| formula | case | functional | remark | ¹⁷O QCC (C_Q) [MHz] |
|---|---|---|---|---|
| amorphous In-Ga-Zn oxide (In:Ga:Zn = 2:1:1) | O atom (bonded to 1 In, 2 Ga and 1 Zn at 1.88 to 2.28 Å), defect-free, quenched sample 3 | LAK on r2SCAN geometries | such values missed their lab check; a learned potential made the glass | 2.63 |
| a-In2O3 | O atom (bonded to 4 In at 2.15 to 2.32 Å), defect-free, quenched sample 1 | LAK on r2SCAN geometries | such values missed their lab check; a learned potential made the glass; the sign means little, as η is near 1 | 1.27 |
| amorphous In-Ga-Zn oxide (In:Ga:Zn = 10:1:1) | O atom (bonded to 4 In; 2.82 Å from the defect) at interstitial H (charge +1; as a hydroxyl; nearest metals Zn at 2.4 Å, In at 2.6 Å, Ga at 2.6 Å, In at 2.7 Å and In at 2.8 Å) | HSE06 on r2SCAN geometries | such values missed their lab check; a learned potential made the glass | 2.06 |
| a-InGaZnO4 | O atom (bonded to 2 In and 1 Ga; 3.46 Å from the defect) at an O vacancy (charge +2; the missing O was bonded to 2 In and 1 Ga; nearest metals Ga at 2.1 Å, In at 2.5 Å, In at 2.5 Å, Ga at 2.6 Å and Ga at 3.3 Å) | HSE06 on r2SCAN geometries | such values missed their lab check; a learned potential made the glass | 5.84 |
| amorphous Ga2O3 | O atom (bonded to 3 Ga at 1.86 to 1.93 Å), defect-free, quenched sample 2 | r2SCAN with semicore states | such values missed their lab check; a learned potential made the glass | 5.93 |
| amorphous In-Ga-Zn oxide (In:Ga:Zn = 1:3:2) | O atom (bonded to 1 Ga and 2 Zn; 3.97 Å from the defect) at interstitial H (charge -1; as a hydroxyl; nearest metals Ga at 2.5 Å, Zn at 2.5 Å, Ga at 2.6 Å, In at 3.0 Å and Zn at 3.4 Å) | LAK on r2SCAN geometries | such values missed their lab check; a learned potential made the glass; metals trap two of the electrons, and in HSE06 such forms are almost never as stable as charge +1 | 5.04 |
| amorphous 5:1:6 indium-gallium-zinc oxide | O atom (bonded to 3 In and 1 Zn; 3.16 Å from the defect) at interstitial H (charge -1; as a hydroxyl; nearest metals In at 2.6 Å, Zn at 2.6 Å, In at 2.7 Å, Zn at 2.7 Å and In at 2.8 Å) | LAK on r2SCAN geometries | such values missed their lab check; a learned potential made the glass; the structure isn't a minimum in HSE06; it may ionize in a larger cell; metals trap two of the electrons, and in HSE06 such forms are almost never as stable as charge +1; the sign means little, as η is near 1 | -1.55 |
| amorphous In-Ga oxide (In:Ga = 1:5) | O atom (bonded to 3 Ga; 3.50 Å from the defect) at interstitial H (charge +1; as a hydroxyl; nearest metals Ga at 2.3 Å, Ga at 2.6 Å, Ga at 2.6 Å, Ga at 2.7 Å and Ga at 2.9 Å) | LAK on r2SCAN geometries | such values missed their lab check; a learned potential made the glass | 6.15 |